Simulation summary

- VFePd4 in Pmmm, #47: r²SCAN + spin-orbit coupling magnetic anisotropy constant K 0.14 MJ/m³, MCA energy 0.037 meV per magnetic atom, anisotropy field Ba 1.2 T, dimensionless magnetic hardness (κ) 1.42, BH_max limit 17 kJ/m³
- Ba3Al2P4 in Pnma, #62: HSE06 + spin-orbit coupling undoped Seebeck coefficient at 900 K -172 μV K⁻¹
- Fe2CoPdN in P4/mmm, #123: r²SCAN + spin-orbit coupling magnetic anisotropy constant K -0.87 MJ/m³
- SrLaAuSi3 in Fmmm, 197Au Mössbauer spectrum: r²SCAN quadrupole splitting ΔEQ of Au 3.52 mm/s, principal EFG component Vzz at the Au site 33.2 ×10²¹ V/m², (Vxx − Vyy)/Vzz at the Au site 0.04
- Ta5W4Ir in P4/mmm, #123, Mössbauer signal from 193Ir nuclei: r²SCAN quadrupole splitting ΔEQ of Ir -3.96 mm/s, principal EFG component Vzz at the Ir site -25.6 ×10²¹ V/m², (Vxx − Vyy)/Vzz at the Ir site 0.00
- BaAu4SnSb2 in P4/mmm: r²SCAN+rVV10 magnitude of CQ(Au) 169 MHz, highest ν_NQR(Au) 95.4 MHz
- Y2P4O13 in C2221, #20, conduction-band electrons: HSE06 + spin-orbit coupling thermoelectric power at 300 K and a carrier density of 1e+21 cm⁻³ 2 μV K⁻¹
- FeNi2 in Cm: r²SCAN + spin-orbit coupling magnetic anisotropy constant K 0.029 MJ/m³, MCA energy 0.0020 meV per magnetic atom